We ran HSE06 on a neutral Cu vacancy (6-fold site) in Y3Cu9Al2 (C2/m) (28-atom cell, from the pure elements) (remark: doubtful: it includes the strain energy of another functional's geometry) and found that its E_form is 0.74 eV.